Computed values

ZrVInC (P-3m1); HSE06 (remark: doubtful: it includes the strain energy of another functional's geometry); ΔH_f -0.6 eV per atom
Ge3PbC4 (Pm); r2SCAN; ΔH_f 0.9 eV per atom
CsRbSbF5 (Amm2); BEEF-vdW (remark: doubtful: it includes the strain energy of another functional's geometry); ΔH_f -2.8 eV per atom
HfTiNi4 (F-43m); SCAN (remark: doubtful: it includes the strain energy of another functional's geometry); ΔH_f -0.5 eV per atom
CsRb3Tl2Ag2Te4 (Pm); LDA; ΔH_f -0.6 eV per atom
Hg3Cd3SeTe5 (P3m1); r2SCAN; ΔH_f -0.4 eV per atom
Li2InAlS2Se2 (P1); PBEsol; ΔH_f -1.0 eV per atom
MoRu3Ge2 (P4/mmm); PBEsol; ΔH_f -0.2 eV per atom
Tl2ZrBr6 (C2/m); PBEsol; ΔH_f -1.3 eV per atom
Cd3ZnSe4 (Cm); r2SCAN+D3(BJ); ΔH_f -0.7 eV per atom
MgGa2GeN4 (I-42m); PET-OMAD-S (machine-learned potential); ΔH_f -0.6 eV per atom
Cd3SSeTe (Cm); r2SCAN; ΔH_f -0.7 eV per atom
Hg2GeO4 (Fddd); r2SCAN+D3(BJ); ΔH_f -1.0 eV per atom
Ba2La2NaAgS6 (Amm2); r2SCAN; ΔH_f -2.0 eV per atom
HfRh2Cu (P4/mmm); PBEsol; ΔH_f -0.7 eV per atom
TiSi3C4 (Pmm2); r2SCAN+D3(BJ)-ATM; ΔH_f -0.3 eV per atom
KLuO2 (P6_3/mmc); LDA; ΔH_f -3.1 eV per atom
barium carbonate (BaCO3) (Ama2); HSE06; ΔH_f -2.3 eV per atom; vs experiment: BaCO3 (witherite, Pnma): formation enthalpy -1216.3 kJ/mol, or -2.5212 eV/atom (298 K)
CaAgSb (F-43m); RPA@r2SCAN; ΔH_f -0.7 eV per atom
AuAg (Pmma); RPA@r2SCAN (remark: doubtful: it includes the strain energy of another functional's geometry); ΔH_f -0.1 eV per atom; vs experiment: Ag0.5Au0.5 (alloy, Fm-3m): formation enthalpy -0.95 kcal/mol (solid solution)
Ga3AlSbAs3 (Pm); LAK (remark: doubtful: it includes the strain energy of another functional's geometry); ΔH_f -0.4 eV per atom
Au3Sn6Bi2Sb (C2/m); PBEsol; ΔH_f -0.1 eV per atom
Ca2NiPd (Fm-3m); r2SCAN; ΔH_f -0.3 eV per atom
Hf2TiC3 (I4/mmm); WC (remark: doubtful: it includes the strain energy of another functional's geometry); ΔH_f -0.9 eV per atom
Ga4BNP4 (R3m); HSE06; ΔH_f -0.2 eV per atom
Li2Ag2TiS4 (I-42m); rev-vdW-DF2; ΔH_f -1.0 eV per atom
CsKSb2STe2Se (P1); r2SCAN; ΔH_f -0.7 eV per atom
BaMgTe2 (R-3m); HSE06; ΔH_f -1.4 eV per atom
Ti3Co6NiPt2 (C2/m); AM05 (remark: doubtful: it includes the strain energy of another functional's geometry); ΔH_f -0.4 eV per atom
Cu4Ta3NbO12 (C2); PBEsol; ΔH_f -2.1 eV per atom
SiGe3S4Se4 (Imm2); SCAN (remark: doubtful: it includes the strain energy of another functional's geometry); ΔH_f -0.4 eV per atom
AuAg3In2 (Amm2); r2SCAN+SOC; ΔH_f -0.1 eV per atom